## 21R-SiC, +1.2% uniaxial strain parallel to [1-100]
Tersoff (force field) results
E(ε) − E(0): 2.069 meV/atom
σ (uniaxial, tension positive): 5.332 GPa

## kotulskite (PdTe) (space group P63/mmc, hexagonal), (10-10) in-plane biaxial strain of +1.2%
PET-MAD-S 1.6 (machine-learned potential) results
E(ε) − E(0): 1.006 meV/atom
mean biaxial stress (tension positive): 0.661 GPa

## Ba2GeO4 (space group I4/mmm, tetragonal), -1% uniaxial strain parallel to [001]
r²SCAN results
E(ε) − E(0): 0.664 meV/atom
σ (uniaxial, tension positive): -1.457 GPa

## InGa2P3 (space group P3m1, trigonal), (0001) in-plane biaxial strain of +0.8%
LDA results
E(ε) − E(0): 1.495 meV/atom
mean biaxial stress (tension positive): 1.387 GPa

## Si2CN4 (space group Aea2, orthorhombic), (001) in-plane biaxial strain of -1%
GFN1-xTB (tight binding) results
E(ε) − E(0): 2.868 meV/atom
mean biaxial stress (tension positive): -3.214 GPa

## AlTe (space group Fm-3m, cubic), +1.5% uniaxial strain parallel to [001]
PET-OMAD-S (machine-learned potential) results
E(ε) − E(0): 1.563 meV/atom
σ (uniaxial, tension positive): 1.297 GPa

## thortveitite-type In2Ge2O7, (001) biaxial strain, ε∥ = +1.5%, ε⊥ = 0
r²SCAN results
E(ε) − E(0): 5.885 meV/atom
mean biaxial stress (tension positive): 4.701 GPa

## Al3P2Sb (space group I-4m2, tetragonal), (001) in-plane biaxial strain of -2%
LDA results
E(ε) − E(0): 6.684 meV/atom
mean biaxial stress (tension positive): -2.381 GPa

## ordered Ga0.25Al0.75As0.5P0.25Sb0.25 (space group Pm, monoclinic), (001) in-plane biaxial strain of +1%
r²SCAN results
E(ε) − E(0): 2.329 meV/atom
mean biaxial stress (tension positive): 1.542 GPa

## ordered Ga0.5Al0.5As (space group P3m1, trigonal), (0001) in-plane biaxial strain of +1%
PBEsol results
E(ε) − E(0): 2.079 meV/atom
mean biaxial stress (tension positive): 1.572 GPa

## In2GaN2As (space group P3m1, trigonal), applied [1-100]–[11-20] shear of +1.5%
MACE-MPA-0 (machine-learned potential) results
E(ε) − E(0): 0.541 meV/atom
τ_shear: 0.631 GPa

## open-framework Si (Si24) (space group Cmcm, orthorhombic), (010) in-plane biaxial strain of -0.5%
SCAN+rVV10 results
E(ε) − E(0): 0.686 meV/atom
mean biaxial stress (tension positive): -0.972 GPa

## FePdPt2 (space group P4/mmm, tetragonal), -0.75% uniaxial strain parallel to [110]
EAM (force field) results
E(ε) − E(0): 0.522 meV/atom
σ (uniaxial, tension positive): -1.630 GPa

## CaCuO2 (space group P4/mmm), -0.8% biaxial strain in the (110) plane
PET-OMat-S (machine-learned potential) results
E(ε) − E(0): 1.290 meV/atom
mean biaxial stress (tension positive): -2.182 GPa

## Si4C3Ge (space group Pmm2, orthorhombic), (001) in-plane biaxial strain of +1%
MS-B86bl results
remark: doubtful
E(ε) − E(0): 2.249 meV/atom

## SiO2 (space group P21/c, monoclinic), (001) biaxial strain, ε∥ = -2.4%, ε⊥ = 0
non-SCC DFTB (tight binding) results
E(ε) − E(0): 1.943 meV/atom
mean biaxial stress (tension positive): -1.067 GPa

## Cu2ZnSnS4 (space group I-4, tetragonal), -3% uniaxial strain parallel to [001]
vdW-DF-cx results
E(ε) − E(0): 2.586 meV/atom
σ (uniaxial, tension positive): -1.288 GPa

## ZnTe (space group F-43m), +1.6% uniaxial strain along [111]
PBEsol+D3(BJ) results
E(ε) − E(0): 1.759 meV/atom
σ (uniaxial, tension positive): 1.345 GPa

## YGaN2 (space group P-4m2, tetragonal), +1% [100] uniaxial strain, lateral dimensions fixed
PBEsol results
E(ε) − E(0): 0.807 meV/atom
σ (uniaxial, tension positive): 2.190 GPa

## SrMgAl4 (space group P6/mmm, hexagonal), -2% uniaxial strain parallel to [11-20]
vdW-DF-cx results
remark: doubtful: the k-mesh, or the interpolation on it, may be too coarse
E(ε) − E(0): -0.818 meV/atom
σ (uniaxial, tension positive): -0.065 GPa

## chalcopyrite BeSiN2 (space group I-42d), +1.5% biaxial strain in the (100) plane, other dimensions held
PBEsol results
E(ε) − E(0): 5.862 meV/atom
mean biaxial stress (tension positive): 7.713 GPa

## Ge2As2Te5 (space group P-3m1), -1.6% biaxial strain in the (10-10) plane
r²SCAN+rVV10 results
E(ε) − E(0): 3.681 meV/atom
mean biaxial stress (tension positive): -1.391 GPa

## Ag2HgGeS4 (space group I-42m, tetragonal), (001) biaxial strain, ε∥ = -3%, ε⊥ = 0
mBEEF results
E(ε) − E(0): 18.95 meV/atom
mean biaxial stress (tension positive): -4.503 GPa

## stannite-type Cu2CdSiTe4, (110) biaxial strain, ε∥ = +3%, ε⊥ = 0
r²SCAN+D3(BJ)-ATM results
E(ε) − E(0): 18.77 meV/atom
mean biaxial stress (tension positive): 3.390 GPa